[HSE06-D3(BJ)//r²SCAN+rVV10] β-Si₃N₄(0001) terminated with 6.0 NH₂ and 6.0 NH groups per nm², reaction N-H* + Ge(NMe2)4 → N-Ge(NMe2)3* + HNMe2 (first ligand exchange), 1.50 nm² supercell (remark: not checked against measurements): adsorption energy before reaction (negative if bound) = -0.77 eV, reaction energy (from the separated reactants to the separated products) = -0.38 eV, reaction energy (from the separated reactants to the separated products, at the best site found) = -0.53 eV, reaction energy (from the separated reactants to the adsorbed products, before desorption) = -0.86 eV, desorption energy of the gaseous product = 0.47 eV
[HSE06-D3(BJ)//r²SCAN+rVV10 with a ωB97M-V cluster correction] H-Si(100) surface (2×1, 1 H on each dimer atom), etch step (*Si)2(*SiH)SiH + HCl(g) → (*Si)2SiHCl + *SiH2 (HCl breaking the Si-Si dimer bond; biaxially strained by +2%), 1.23 nm² surface cell (remark: not checked against measurements): adsorption energy before reaction (negative if bound) = -0.21 eV
[HSE06-D3(BJ)//r²SCAN+rVV10 with a ωB97M-V cluster correction] α-cristobalite SiO₂(101) slab terminated by 4.9 single Si–OH groups per nm² of surface, etch step (*O)SiCl3 + Cl2(g) → *OCl + SiCl4(g) (Cl2 breaking the last Si-O back bond; once the site has reacted with 2 HCl), 1.63 nm² surface cell (remark: not checked against measurements): adsorption energy before reaction (negative if bound) = -0.28 eV, reaction energy (from the separated reactants to the separated products) = 1.59 eV, reaction energy (from the separated reactants to the adsorbed products, before desorption) = 1.20 eV, desorption energy of the gaseous product = 0.39 eV
[ωB97M-V//r²SCAN+rVV10] Ge(100)-(2×1) with SH-Ge-Ge-H dimers, all oriented the same way along the row, reaction S-H* + AlMe3 → S-AlMe2* + CH4 (first ligand exchange), 1.28 nm² surface cell (remark: not checked against measurements): adsorption energy before reaction (negative if bound) = -0.82 eV, reaction energy (from the separated reactants to the separated products) = -2.02 eV, reaction energy (from the separated reactants to the separated products, at the best site found) = -2.07 eV, reaction energy (from the separated reactants to the adsorbed products, before desorption) = -2.20 eV, desorption energy of the gaseous product = 0.18 eV
[r²SCAN+rVV10] fluorinated (0001)-oriented alpha-phase Al₂O₃, fluorine areal density 10.2×10¹⁴ cm⁻², ligand transfer F* + HCOOH → HCOO* + HF, which hands HCOO to a top Al atom (originally bonded to 2 O and 2 F), 1.37 nm² surface cell (remark: not checked against measurements; the starting site has a lower form): adsorption energy before reaction (negative if bound) = -1.73 eV, reaction energy (from the separated reactants to the separated products) = -0.37 eV, reaction energy (from the separated reactants to the adsorbed products, before desorption) = -1.39 eV, desorption energy of the gaseous product = 1.02 eV
[r²SCAN+rVV10] amorphous Ta2O5 with 4.7 OH per nm², reaction O-AlMe(OiPr)* + H2O → O-Al(OH)(OiPr)* + CH4 (co-reactant's ligand exchange; following O-H* + AlMe2(OiPr) → O-AlMe(OiPr)* + CH4; the grafted Al is bonded to one O and one OH of the surface), 1.27 nm² cell (remark: not checked against measurements; one patch of a glass that a learned potential made): adsorption energy before reaction (negative if bound) = -0.75 eV, reaction energy (from the separated reactants to the separated products) = -1.40 eV, reaction energy (from the separated reactants to the separated products, at the best site found) = -1.46 eV, reaction energy (from the separated reactants to the adsorbed products, before desorption) = -1.64 eV, desorption energy of the gaseous product = 0.24 eV
[HSE06-D3(BJ)//r²SCAN+rVV10] adsorbate-free m-ZrO₂(1̄11), etch step NF3(g) → 2 F (each on 1 Zr) + F (on 2 Zr) + N (on 1 O), which forms NO, with the surface's Zr-O and Zr-O parted, where the NO is held as a cation (NF3 breaking its N-F bond), 1.33 nm² surface cell (remark: not checked against measurements): adsorption energy before reaction (negative if bound) = -0.38 eV, reaction energy (from the separated reactants to the product) = -5.11 eV
[HSE06-D3(BJ)//r²SCAN+rVV10] 4H-SiC(112̄0):H surface, reaction SiH4(g) + H* → SiH3* + H2(g) (exchange with a surface group; the molecule's Si atom gives one of its own H atoms to the leaving group, and takes the surface's) at a surface Si atom, 1.07 nm² supercell (remark: not checked against measurements): adsorption energy before reaction (negative if bound) = -0.26 eV, reaction energy (from the separated reactants to the separated products) = 0.04 eV, reaction energy (from the separated reactants to the adsorbed products, before desorption) = 0.03 eV, desorption energy of the gaseous product = 0.01 eV